Computed values

PBEsol ΔSCF on r2SCAN+rVV10 geometries gives a Si atom (bonded to 3 H and N; one of 2 alike) of intact adsorbed trisilylamine on hydroxylated monoclinic ZrO2 (-111) facet with 4.5 μ-OH groups per nm² (0.75 nm⁻² coverage) (remark: its lab check passed, but had no case like this) a Si 2p3/2 core ionization energy (relative to the vacuum level of the surface with no adsorbate, calibrated using one experimental peak) of 105.47 eV.
r2SCAN+rVV10 predicts that Pca2₁ Hf0.5Zr0.5O2 with Y on 6.25% and Ta on 6.25% of the cation sites (-2% biaxial strain relative to the polar phase's (001) plane, lowest-energy orientation for this phase, one Hf14Zr14Y2Ta2O64 SQS cell) (remark: not checked against measurements) has a theoretical energy gap (counting any defect levels) of 4.19 eV.
HSE06 gives interstitial Cl in Ga3AlP4 [P-43m] (an ordered alloy) (remark: a lower state may be missing; this method missed its lab check) a transition level (1+/1−) above Ev of 1.43 eV and a transition level (1+/1−) below Ec of 0.86 eV.
r2SCAN+rVV10 predicts that an O vacancy near the interface of amorphous Al2O3 on one-layer WSe2 (2.1 Å into the amorphous Al2O3 from interface 1, total charge +1, reaction: H in the O vacancy → the vacancy + H on a nearby anion) (remark: one path at one site in one model; may include a change elsewhere in the stack; an end point may not be fully relaxed; the end is hardly a minimum; not checked against measurements) has a reverse energy barrier of 0.00 eV.
r2SCAN gives PtSi [Pnma] (MnP structure with b < a < c, sheared on the (010) plane in the [100] direction, remaining stresses relaxed to zero) (remark: not checked against measurements; in r2SCAN the structure is unstable, or nearly so, even before it's strained; another distortion may set in much earlier; the structure may change to another form before the highest stress; earlier instabilities weren't tested; the crystal gives way abruptly) an engineering shear strain γ at the ideal shear strength of 42 %.
r2SCAN on HSE06 geometries gives Ga-site In neighboring Ga-site Fe in β-Ga2O3 [C2/m] (charge +1, spin 2, on the Ga site with 6 O at a mean 2.00 Å and the Ga site with 6 O at a mean 2.00 Å, about C1 symmetry, nucleus: Fe with 6 O at 1.82 to 2.10 Å, part of the defect and with the most spin) (remark: the ground state is unsure) a net spin within the atom's Voronoi cell of 3.449 electrons.
r2SCAN+rVV10 predicts that the ligand transfer F* + AlCl2(CH3) → Cl* + AlFCl(CH3), which hands Cl to a top Al atom (originally bonded to 5 F) on α-AlF3(01-12) at its fivefold site (1.92 nm² cell) (remark: the ligand ends on another atom) has a Cl-Al distance in the product between the atoms that were meant to bond of 3.81 Å.
r2SCAN+rVV10//rev-vdW-DF2 predicts that Si2H6* + I* → SiH3SiH2* + HI* on Si-terminated tetragonal MoSi2(112) at a precoverage of 5.6 I/nm² (lateral cell area: 1.24 nm²) (remark: not checked against measurements; the surface itself rearranges; the layer rearranges into a higher form than its reference, and a lower one may exist; the search may have missed a lower arrangement of the layer) has a ΔE of reaction with adsorbates at infinite separation of 0.40 eV.
r2SCAN+rVV10 gives initially bare monoclinic WO3(001), after adsorbing 2.8 HCl per nm² (1.08 nm² cell) an average Bader charge on added H atoms coordinated to 1 O of 0.63 e and an average H–O bond length of added H bonded to 1 O of 0.987 Å.
r2SCAN+rVV10 predicts that the etch step F2(g) → F (on a further Ge) + F (on the site's own Ge), with the surface's Ge-Ge and Ge-Ge (the named bond) parted, and Ge-H formed (the first reaction of F2 near the Ge-Ge back bond of (*Ge)3GeH) on (111)-oriented germanium in which every top surface atom carries one H atom (1.25 nm² slab model) (remark: its k-points omit Γ, so the gap may be too wide) has a slab valence band maximum (VBM) including surface states, relative to vacuum, before reaction of -4.69 eV and an E_LUMO − E_vac of the slab before reaction of -3.21 eV.
ωB97X-D3(BJ) gives the product complex of the gas-phase ligand exchange ScCp2Cl + GeH4 → ScHCp2 + GeH3Cl (S = 0) a Ge–Cl separation for the bond created by the reaction of 2.27 Å and a Ge–Cl Mayer BO (bond made in the reaction) of 0.82.
PBEsol on HSE06 geometries predicts that Sr on Hf's site next to Ta on Hf's site in HfO2 [Pca21] (charge 0, spin 1/2, about C1 symmetry, nucleus: Sr with 8 O at 2.31 to 3.05 Å, part of the defect, 2.32 Å from the atom with the most spin) (remark: this charge is never the stable one; the electron may be partly the host's own; the sign means little, as η is near 1) has a nuclear quadrupole coupling constant of ⁸⁷Sr of -37.8 MHz.
HSE06 gives an O vacancy with added N near the interface of amorphous HfO2 on amorphous SiO2 (1.5 Å into the amorphous SiO2 from interface 1) (remark: one site in one model) a total spin moment in charge state 0 of 1 Bohr magnetons, a shortest bond distance from the N atom, to a neighbouring Si, charge state 0 of 1.774 Å, an IAO charge of the N atom, charge state 0 of -0.78 e and a largest atomic Hirshfeld spin population, on N, charge state 0 of 0.65 Bohr magnetons.
rev-vdW-DF2 predicts that AlH(CH3) adsorbed on Al-terminated γ-TiAl(110) precovered with 17.5 Al per nm² (lateral cell area: 1.37 nm²) has a shortest adsorbate-surface Al-Al bond length of 2.72 Å, a nearest surface Al distance from adsorbate H of 1.73 Å, an Al–C bond length in the adsorbate of 1.97 Å, a C–H bond length in the adsorbate of 1.10 Å and an Al–H bond length in the adsorbate of 1.78 Å.
PW6B95-D3(BJ)//ωB97X-D3(BJ) gives the gas-phase reaction between SiCl4 and GeH3 yielding SiCl3 and GeH3Cl by abstraction an enthalpy of reaction at 298 K of 41.0 kJ mol⁻¹.
PBEsol ΔSCF on HSE06 geometries gives a Zr atom (bonded to 1 N at 1.95 Å and 6 O at 2.12 to 2.37 Å; bonded to the added N; 1.5 Å into the orthorhombic Hf0.5Zr0.5O2 from the interface) at an O vacancy with added N (charge -1; 0.8 Å into the orthorhombic Hf0.5Zr0.5O2 from the interface) in a stack of amorphous SiO2 with an orthorhombic Hf0.5Zr0.5O2(100) overlayer (remark: atoms' shifts narrowly missed their lab check; one small model of the interface; the alloy is an ordered stand-in) a ΔEB(Zr 3d) relative to the mean defect-free o-Hf0.5Zr0.5O2 line of -1.23 eV, an initial-state (ground-state) contribution to the Zr 3d CLS vs. the mean line in pristine orthorhombic Hf0.5Zr0.5O2 of -1.14 eV and a core-hole screening contribution to the Zr 3d BE shift, referenced to the average over interior sites of defect-free o-Hf0.5Zr0.5O2 of -0.09 eV.